r²SCAN+rVV10 predicts that octafluorocyclobutane adsorbed on amorphous SiO2 with 4.1 OH per nm² (0.69 intact molecules per nm²) (remark: one small patch, and a learned potential made the glass; the surface is metastable, as it has a lower form) has a surface distortion energy of 0.02 eV, an energy cost of distorting the adsorbate from its free geometry to its adsorbed geometry of 0.01 eV, an interaction energy of the deformed adsorbate and surface of -0.65 eV and an adsorption energy contribution from nonlocal vdW correlation of -0.41 eV.
r²SCAN+rVV10 gives a surface O atom (bonded to Ga and In, and to Zn of the adsorbate; 0.4 Å below the adsorbate-free surface's top heavy atom) beside the adsorbed product of the step O-H* + ZnEt2 → O-ZnEt* + C2H6 on InGaZnO4 (amorphous, 6.9 surface OH per nm²) (0.86 nm⁻² coverage) (remark: one small patch, and a learned potential made the glass; the surface is metastable, as it has a lower form; the product may have lower forms) a d_O-Ga of 1.89 Å, a d_O-In of 2.07 Å and a surface–adsorbate O–Zn bond length of 1.87 Å.
r²SCAN+rVV10 gives the band of the symmetric N-H stretch of weakly hydrogen-bonded NH2 bonded to Si (3 modes per cell) at the reacting site after the step N-H* + SiMe3(NMe2) → N-SiMe2(NMe2)* + CH4 on β-Si3N4(0001) with 6.0 NH2 and 6.0 NH per nm² (1.5 nm² cell) (remark: the product may have lower forms) a ⟨d⟩ of the stretching bonds of 1.012 Å, a bond-parallel Cartesian force constant k∥ between the two bonded atoms of 41.5 eV/Å² and a H···N hydrogen bond distance of 2.27 Å.
RPBE//rev-vdW-DF2 gives the reaction CHCC(O)CHC* → CCHCO* + CHC* on Ir(211) an Ea from the adsorbed reactant of 1.31 eV.
one-shot HSE06 on r²SCAN+rVV10 orbitals and geometries predicts that a freestanding (001)-oriented film of θ-phase Al2O3 (C2/m, 6 cation layers thick) (2×1 slab with HF adsorbed on both sides, 3 per 34 Å² on each, indexed to a 11.8 × 2.9 × 5.6 Å cell) (remark: not checked against measurements; some molecules are loosely bound and turn easily; sensitive to the arrangement of H; the k-mesh can miss a band edge) has an energy from the valence band maximum to the vacuum level (average of both surfaces) of 9.43 eV, an E_vac − E_CBM averaged over both faces of 2.59 eV and a computed energy band gap (counting any surface states) of 6.83 eV.
DFT-r2SCAN predicts that interstitial H next to interstitial N in monoclinic HfO2 [P21/c] (net spin 0 μB at charge +2 and 1 μB at charge +1, in a metastable form at charge +1) (remark: a lower electronic state was found; one charge is never the lowest (negative U); one vibration describes it poorly; such values missed their lab check) has a Huang–Rhys factor S for relaxation in charge state +2 from the geometry of charge state +1 of 27, an effective vibrational energy ħΩ of the charge +2 state along the +2/+1 configuration coordinate of 71 meV and an effective vibrational energy ħΩ of the charge +1 state along the +2/+1 configuration coordinate of 65 meV.
r²SCAN ΔSCF on r²SCAN+rVV10 geometries predicts that an N atom (bonded to 2 C, and to Cu of the surface) of intact adsorbed pyridine on clean Cu(111) surface (1.14 nm⁻² coverage) (remark: its lab check passed, but had no case like this) has a BE(N 1s) relative to the Fermi edge with single-line experimental calibration of 399.21 eV.
ωB97M-V/SMD//B3LYP-D4 predicts that the initial intermediate in aqueous-phase Sn–O bond breaking by HF2⁻ in the Sn(OH)3–OSn(OH)3 cluster model of SnO2 (3 further explicit waters, etchant at 1 mol/L, a path on which the metal first binds the new group; at this point: with the bond whole and a new group other than water on the metal) has a Wiberg bond index of the Sn–O bond to the leaving group of 0.46, a central Sn atomic charge (IAO) of 1.99 e, an IAO charge on the leaving O of -0.88 e and a Sn–F Wiberg index for the newly created bond of 0.46.
HSE06 ΔSCF gives a Si atom (bonded to 1 H at 1.61 Å and 3 Si at 2.32 to 2.34 Å; bonded to the added H; 9.1 Å into the Si from the interface) at interstitial H (charge +1; 8.3 Å into the Si from the interface) in a stack of Si3N4/Si(001) (remark: atoms' shifts narrowly missed their lab check; one small model of the interface; the frozen core made Si's shifts 12% too large in test molecules) a ΔBE (Si 2p, same atom, with defect minus without) of 1.08 eV.
DFT-r2SCAN predicts that the Ta-doped Σ7 (0001) twist grain boundary of hcp Ru (substitutional at Ru site, 0.75 solute atoms/nm²) has a minimum Ta-Ru internuclear distance of 2.60 Å, a Ta solute Bader net charge of 1.38 e and a GB expansion along the plane normal, referenced to the clean GB of 0.02 Å.
rev-vdW-DF2//r²SCAN+rVV10 predicts that the reaction HBr(g) → HBr(surface, split or whole) on previously adsorbate-free (10-10) face of AlN loaded with 1.1 HBr per square nanometer (0.93 nm² surface cell) (remark: not checked against measurements) has an avg. reaction energy, zero to current coverage of -3.24 eV.
CCSD(T)//ωB97X-D3(BJ) predicts that the gas-phase dissociative electron attachment e⁻ + CF3CF=CHF → CHF=CF⁻ + CF3 (parent molecule: (Z)-1,2,3,3,3-pentafluoropropene) (remark: not checked against measurements) has a reaction threshold energy from thermochemistry at 0 K of 2.68 eV.